Calculated properties

| crystal | symmetry | method | avg. Bader charge (C) [e] | avg. Bader charge (H) [e] | avg. Bader charge (O) [e] |
|---|---|---|---|---|---|
| C13H16O3 | P21 | r2SCAN+rVV10 | 0.18 | 0.08 | -1.19 |